Nb2VMo (F-43m) by DFT-PBEsol -> volume 15.7 Å³ per atom
KAg3SnSe4 (P-43m) by DFT-PBEsol -> volume 30.7 Å³ per atom
Ba2AgCu2 (R-3m) by HSE12 -> volume 35.2 Å³ per atom
Pt2NiGe (Fmmm) by DFT-PBEsol -> volume 13.7 Å³ per atom
Lu2N (R-3m) by mBEEF -> volume 18.5 Å³ per atom
Mg6In2N (P4/mmm) by DFT (LDA) -> volume 18.2 Å³ per atom
Hf2HgI2Br2 (C2/m) by DFT (LDA) -> volume 28.2 Å³ per atom
N (C2221), P = 1 GPa by r2SCAN+D3(BJ) (remark: doubtful: two programs disagree under rVV10) -> volume 17.7 Å³ per atom